Simulation summary

Compound	Symmetry	System	Theory	Average DOS within approximately ±0.4 eV of the Fermi level [states/eV per atom]
Sc4SiTe3	No. 139	-	DFT-PBEsol	0.447
Sc3TlB	Pm-3m	neutral Tl-on-Sc antisite, 35-atom cell	r²SCAN+SOC	0.641